Calculated properties

Calculations on randomly placed interstitial H atoms in CoSi [P213] (3.1 per 100 lattice sites) with DFT (PBEsol) yield a typical distance from H to the nearest H of 3.66 Å, a typical distance from H to the nearest Co of 1.65 Å, a typical distance from H to the nearest Si of 2.07 Å, a typical distance from Co to the nearest Co of 2.70 Å, a typical distance from Co to the nearest Si of 2.30 Å and a typical distance from Si to the nearest Si of 2.69 Å.